Simulation summary

I4/mmm Mn3Ga(112) on Pnma YAlO3(110); r2SCAN+rVV10 (remark: this method failed a lab check: work of separation); work of separation 1.20 J/m²